Computed values

r²SCAN+rVV10 run on ScZrP2 [P4/nmm] finished: volume per atom = 18 Å³/atom
r2SCAN run on NdCu2Si2 [I4/mmm] finished: volume per atom = 16 Å³/atom